Computed values

* cubic Ru2 Sc1 Zr1 (Fm-3m, #225): OFR2 (remark: doubtful: the average over energy may be far from the value at the Fermi level itself, and can even change the other way) density of states within about 0.4 eV of the Fermi level 0.516 states/eV per atom
* Mg2Cu3Si (P63/mmc): HSE03 density of states within about 0.4 eV of the Fermi level 0.194 states/eV per atom
* hexagonal Ru35 Zr1 (P-6m2, #187): MS2 density of states within about 0.4 eV of the Fermi level 0.827 states/eV per atom
* monoclinic Pb1 S2 Sn1 (C2/m, #12), (010) facet, t$_{film}$ = 4.1 Å: DFT-HSE06 ionization potential 5.22 eV
* monoclinic Pb4 S1 Se1 Te2 (Cm, #8): PET-OMAD-S (machine-learned potential) lowest optical phonon at the zone centre (negative if imaginary) 27.01 cm⁻¹
* Mo2Ir5Pt (Amm2): DFT-r2SCAN formation energy -0.31 eV per atom
* tetragonal Au1 Cu2 Ge1 Te4 (I-42m, #121), S dopant on a Te site, 1 of 16 replaced: DFT-HSE06 density of states within about 0.4 eV of the Fermi level 0.376 states/eV per atom
* tetragonal Ba2 Ge4 Ir1 Pt3 (P-4m2, #115), neutral vacancy on the Pt sublattice (4-fold site), 30 atoms per supercell: DFT-r2SCAN mean outward shift of the defect site's first shell of neighbours -0.186 Å, largest shift of a host atom 0.240 Å
* orthorhombic O6 Pb1 Sn2 Sr1 (Imm2, #44), neutral vacancy on the O sublattice (site 2 of 3), 30-atom supercell, referenced to the pure elements: DFT-r2SCAN formation energy 4.45 eV
* monoclinic Rb2 Se5 V1 (C2, #5), (001) facet, t$_{film}$ = 9.8 Å: DFT-r2SCAN (remark: not the ground state) theoretical smallest direct gap 0.266 eV
* hexagonal Al1 C2 Si1 Ti4 (P-6m2, #187), (11-20) facet, t$_{film}$ = 7.6 Å: DFT-HSE06 density of states within about 0.2 eV of the Fermi level 0.364 states/eV per atom
* tetragonal Cd5 S1 Te4 (I-4m2, #119), neutral vacancy on the Cd sublattice (site 2 of 3), 30 atoms per supercell: DFT-PBEsol theoretical widest gap near the Fermi level 0.603 eV, theoretical gap between filled and empty levels 0.000 eV